With HSE06-D3(BJ) on r2SCAN+rVV10 geometries, we obtain for an antiparallel heterobilayer of CdCl2 on SnSe2 undergoing interlayer sliding from AbC AcB to AbC BaC (sites lettered from the bottom, anions in capitals, strained to a common lattice) (remark: not checked against measurements) a change in the electrostatic potential rise from the vacuum below to the vacuum above of 7.9 mV and a magnitude of ΔP_2D/2 on switching (out-of-plane dipole per unit area) of 0.035 pC/m. With r2SCAN+rVV10, we obtain for a bilayer of α-In2Se3-type Al2Te3 (fourfold side down) sliding from AbBcA BcCaB to AbBcA CaAbC stacking (sites lettered from the bottom, anions in capitals) (remark: not checked against measurements; rough, as the gap is nearly or fully closed) a change in the electrostatic potential rise from the vacuum below to the vacuum above of 17.2 mV, a magnitude of ΔP_2D/2 on switching (out-of-plane dipole per unit area) of 0.076 pC/m, an interlayer binding energy (in AbBcA BcCaB stacking) of 15.51 meV/Å² and a peak interlayer shear stress (out of AbBcA BcCaB stacking) of 285 MPa. Calculations on a bilayer of H-WSeTe (Se-W-Te from the bottom) sliding from AbA BaB to AbA CbC stacking (sites lettered from the bottom, anions in capitals) with HSE06-D3(BJ) on r2SCAN+rVV10 geometries (remark: not checked against measurements) yield a change in the electrostatic potential rise from the vacuum below to the vacuum above of -36.6 mV and a magnitude of ΔP_2D/2 on switching (out-of-plane dipole per unit area) of 0.162 pC/m. With HSE06-D3(BJ) on r2SCAN+rVV10 geometries, we obtain for an antiparallel CdI2-type PbCl2 bilayer along the AbC AcB → AbC BaC sliding path (sites lettered from the bottom, anions in capitals) (remark: not checked against measurements) a change in the electrostatic potential rise from the vacuum below to the vacuum above of 201.1 mV and a magnitude of ΔP_2D/2 on switching (out-of-plane dipole per unit area) of 0.890 pC/m.